PdNiSi2 [Pmn21], neutral Si vacancy (site 1 of 2), 32-atom cell / r²SCAN / density of states within about 0.4 eV of the Fermi energy 0.257 states/eV per atom
ordered Ga0.8Al0.2P [#44], neutral Ga-site vacancy (VGa) (site 2 of 2), 30 atoms per supercell / GGA-PBE / mean radial displacement of the defect's first coordination shell (positive outward) -0.106 angstrom / maximum atomic displacement in the host lattice 0.163 angstrom
ZrGe2Si3N8 [#6] / GGA-PBEsol / static k value 10.6
1T-stannic sulfide, 2D form, 2L / r²SCAN+rVV10 / cleavage energy 0.27 J/m2